First-principles data

| crystal | symmetry | theory | total (electronic + ionic) dielectric constant |
|---|---|---|---|
| AuCl2HRb4 | P2/m | GGA-PBEsol | 8 |
| BeS2Zn | Pmc21 | GGA-PBEsol | 8 |